Computed values

Q: What does DFT-r2SCAN give for monoclinic Au18Pd13Pt2 [No. 5] (two widely spaced dopants)?
A: The electronic density of states near the Fermi level (within about 0.4 eV) is 0.682 states/eV per atom.

Q: What does vdW-DF-C09 give for a (100) film of Pt2Pd2Sn (about 9 Å thick ({100} on the underlying tetragonal axes), with Co for the outermost Pd)?
A: The work function Φ is 4.50 eV.

Q: What does DFT-PBEsol give for a substitutional Ga impurity at the Zn site (next to 4 Te) in monoclinic STe4Zn5 [No. 8] (site fraction 1/25) (remark: doubtful)?
A: The substitution energy is 1.09 eV.

Task: estimate the DFT-r2SCAN result for the (101) surface of La5Ag4Sn [P4/mmm] (14.6 Å film).
Answer: electronic density of states near the Fermi level (within about 0.2 eV) 0.888 states/eV per atom

Q: What does SCAN+rVV10 give for monoclinic Hf10PtSb5 [No. 5]?
A: The electronic density of states near the Fermi level (within about 0.4 eV) is 0.606 states/eV per atom.

Q: What does DFT-HSE06 give for a substitutional Cl impurity at the S site (next to 3 Cr and 1 Mg) in rhombohedral Cr3InMg2S8 [No. 166] (site fraction 1/16) (remark: not the ground state)?
A: The calculated maximum bandgap in the neighbourhood of the Fermi energy is 1.375 eV, the calculated energy gap between occupied and unoccupied states is 0.000 eV, the total spin moment per cell is 19 μ_B and the maximum spin magnetic moment on a single atom is 3.306 μ_B.

Q: What does DFT-r2SCAN give for a substitutional Si impurity at the C site (6-fold site) in rhombohedral Al8C3N4 [No. 166] (site fraction 1/9)?
A: The unit-cell parameter a is 3.258 Å, the cell length c is 55.69 Å, the average bond length at the dopant site (6 nearest neighbors) is 2.341 Å and the change in average atomic volume is 3.373 %.

Task: estimate the PET-MAD-S 1.6 (machine-learned potential) result for the (110) surface of Cd2SeTe [Pmn21] (8.0 Å film).
Answer: surface energy 0.53 J m⁻²

Task: estimate the DFT-PBEsol result for the (010) surface of TiSi [Cmcm] (14.0 Å film).
Answer: surface energy 2.17 J m⁻²

Task: estimate the r2SCAN+SOC result for the (101) surface of tetragonal GaPt5Zn4 [No. 123] (thickness t = 8.4 Å) (remark: doubtful: the cells may differ in a second way, such as a distortion that only some of them made, so their differences needn't come from the stated change).
Answer: electronic density of states near the Fermi level (within about 0.2 eV) 0.288 states/eV per atom

Task: estimate the r2SCAN+SOC result for HfIrAl5 [P4/mmm].
Answer: electronic density of states near the Fermi level (within about 0.4 eV) 0.308 states/eV per atom

Task: estimate the DFT-r2SCAN result for the (100) surface of monoclinic Cu3Ni2Y2 [No. 12] (thickness t = 8.8 Å).
Answer: surface energy 1.17 J m⁻²

Task: estimate the HSE06+D3(BJ) result for a 2D form of monoclinic Pt3Se10Ti2 [No. 12] (layer count 2).
Answer: calculated energy gap 0.72 eV

Task: estimate the PBE0 result for rhombohedral LaO14Y3Zr4 [No. 166].
Answer: calculated energy gap 5.43 eV

Q: What does DFT-r2SCAN give for orthorhombic Ca2Se4Sn [No. 55]?
A: The heat of formation is -1.46 eV/atom.

Q: What does r2SCAN+D3(BJ) give for a neutral missing Sr atom in trigonal Ag3In6Sr2 [No. 157] (33 atoms/cell)?
A: The electronic density of states near the Fermi level (within about 0.4 eV) is 0.403 states/eV per atom.

Task: estimate the DFT-PBEsol result for a substitutional Ni impurity at the Al site in CaTi2O4-type Al2MgO4 (site fraction 1/20).
Answer: total spin moment per cell 1 μ_B and maximum spin magnetic moment on a single atom 0.741 μ_B

Task: estimate the BEEF-vdW result for a neutral Co antisite on the Sn site in tetragonal CoPt9Sn2 [No. 123] (24 atoms/cell) (remark: not the ground state; doubtful).
Answer: total spin moment per cell 10.3 μ_B

Task: estimate the DFT-HSE06 result for the (100) surface of NbIr2Cu [I4/mmm] (3.9 Å film).
Answer: calculated energy gap 0.00 eV

Task: estimate the TPSSh result for monoclinic Cs4S14Ti3 [No. 15].
Answer: calculated maximum bandgap in the neighbourhood of the Fermi energy 2.062 eV and calculated energy gap between occupied and unoccupied states 2.062 eV

Task: estimate the DFT-r2SCAN result for a substitutional Ir impurity at the Ru site in tetragonal O6Ru2Zn [No. 136] (site fraction 1/8).
Answer: unit-cell parameter a 4.535 Å, cell length c 9.176 Å, average bond length at the dopant site (6 nearest neighbors) 1.945 Å and change in average atomic volume 0.140 %

Task: estimate the HISS result for the (11-20) surface of rhombohedral As2CdNa4 [No. 166] (thickness t = 5.1 Å).
Answer: calculated energy gap 1.34 eV

Task: estimate the DFT-HSE06 result for a slab model of the (110) surface of As4Nb5Pd4 (thickness ≈ 7 Å, Au substituted for the outermost Pd).
Answer: work function Φ 4.64 eV

Task: estimate the DFT-r2SCAN result for a substitutional Cl impurity at the B site in tetragonal B2FeMnSc [No. 119] (10% Cl doping).
Answer: electronic density of states near the Fermi level (within about 0.4 eV) 0.423 states/eV per atom, spin polarization ratio near the Fermi energy 7.25 %, total spin moment per cell 16.81 μ_B and maximum spin magnetic moment on a single atom 2.266 μ_B

Q: What does DFT-PBEsol give for Fe substituting for Cu (9-fold site) in Sc3Cu4Sn2 [P31m] (1 in 12)?
A: The electronic density of states near the Fermi level (within about 0.4 eV) is 0.671 states/eV per atom, the spin polarization ratio near the Fermi energy is -10.26 %, the total spin moment per cell is 2.76 μ_B and the maximum spin magnetic moment on a single atom is 2.195 μ_B.

Task: estimate the DFT-HSE06 result for the (110) surface of tetragonal Ag4Zr [No. 87] (thickness t = 13.9 Å) (remark: doubtful: it includes the strain energy of another functional's geometry).
Answer: surface energy 1.19 J m⁻²

Task: estimate the DFT-r2SCAN result for a neutral missing Zn atom in monoclinic Ag8CaZn4 [No. 12] (26 atoms/cell).
Answer: mean outward relaxation of the nearest neighbours around the defect -0.047 Å and greatest distance moved by any host atom 0.130 Å

Q: What does DFT-r2SCAN give for a substitutional P impurity at the Te site (next to 2 Cd and 2 Zn) in monoclinic CdSeTe2Zn2 [No. 8] (site fraction 1/12)?
A: The unit-cell parameter a is 14.26 Å, the cell length b is 4.235 Å, the cell length c is 6.134 Å, the average bond length at the dopant site (4 nearest neighbors) is 2.419 Å and the change in average atomic volume is -2.069 %.

Q: What does DFT-r2SCAN give for a substitutional N impurity at the O site in tetragonal BiCa4OPt [No. 107] (site fraction 1/5)?
A: The electronic density of states near the Fermi level (within about 0.4 eV) is 0.301 states/eV per atom.

Q: What does N12 give for monoclinic NiPTi2 [No. 11]?
A: The volume is 13.3 Å³/atom.

Task: estimate the DFT-r2SCAN result for the (100) surface of MnCo4Ni4 [I4/mmm] (14.8 Å film).
Answer: electronic density of states near the Fermi level (within about 0.2 eV) 0.905 states/eV per atom, spin polarization ratio near the Fermi energy -73.67 % and maximum spin magnetic moment on a single atom 3.588 μ_B

Q: What does DFT-HSE06 give for monoclinic Ag4Cu3 [No. 12]?
A: The calculated energy gap is 0.00 eV.